Calculated properties

| crystal | symmetry | method | remark | ΔH$_{mix}$ relative to Sb$_2$Se$_3$ (Pnma) and Sb$_2$S$_3$ (Pnma) [meV/atom] |
|---|---|---|---|---|
| Sb$_2$SeS$_2$ | Pnma, no. 62 | r2SCAN+D3(BJ) | doubtful: it includes the strain energy of another functional's geometry | 2.133 |